Simulation summary

[r2SCAN+rVV10] LaMn2BSi2 (P4/mmm), Sn substituting for Si, 1 in 8 (remark: doubtful): substitution energy = 0.48 eV